Simulation summary

Formula  Space group  Functional  Result
Hf1 Np1 Se4  Imma, orthorhombic  r2SCAN+rVV10  Hf–Se nearest-neighbor distance 2.67 angstrom; Np–Se nearest-neighbor distance 2.82 angstrom
Al4 Cu3 Pt1 Y2  P-4m2, tetragonal  DFT-r2SCAN  calculated bandgap energy 0.0 eV
Cu1 Mg2 Sc1  I4/mmm, tetragonal  DFT-r2SCAN  3d-projected local density of states at the Fermi level per eV per scandium atom 1.61; 3d-projected local density of states at the Fermi level per eV per copper atom 0.14
Hf3 Ir4 Mg1  R-3m, rhombohedral  DFT-r2SCAN  interband imaginary permittivity ε″ at 3 eV 12; interband imaginary permittivity ε″ at 5 eV 16